formula; symmetry; system; theory; remark; result
surface-fluorinated wurtzite ZnO(10-10), θ(F) = 11.9 nm⁻²; -; ligand transfer F* + SiHCl(CH3)2 → Cl* + SiHF(CH3)2, which hands Cl to a top Zn atom (originally bonded to 4 F and 1 O), periodic surface cell, 1.34 nm² in area; rev-vdW-DF2//r²SCAN+rVV10; "r2SCAN+rVV10 missed its lab check on barriers; a lower path may exist; a more strongly bound state lies off this path; the surface is metastable, as it has a lower form"; overall energy barrier, desorption included (largest energy rise from any state to any later state) 0.52 eV
Er-doped tetragonal (P42/nmc) ZrO₂ with Er on 6.25% of cation sites and compensating vacancies on 1.56% of O sites; -; polar-phase (111) in-plane lattice, ε_∥ = 0%, this phase in its lowest-energy epitaxial orientation, single quasirandom Zr₃₀Er₂O₆₃ supercell; r²SCAN+rVV10; -; average length of bonds to Er 2.308 Å
adsorbed molybdenum cluster of 3 atoms on clean InP(110); -; lowest energy found, reactions with the surface allowed; r²SCAN+rVV10; "this method missed its lab check; an atom lies within the surface; the lowest form lies wholly beneath the top layer; it reacts with the surface, and a lower structure may well be missing"; "E_b = [n E_adatom/slab − E_cluster/slab − (n − 1) E_slab]/n 0.88 eV; excess energy per atom relative to the bulk metal 1.41 eV"
Al₂SbAs; P-4m2, no. 115; silicon substitutional on aluminum, atomically ordered alloy; r²SCAN+rVV10; -; net atomic charge of Si from Bader analysis, defect charge state +1 0.64 e